First-principles data

compound; symmetry; functional; remark; ΔE_mix vs. Imm2 InAlBSb3 and Imm2 GaAlBSb3 [meV per atom]
ordered In0.5Ga0.5AlBSb3; C2, No. 5; HSE06; doubtful: it includes the strain energy of another functional's geometry; 4.309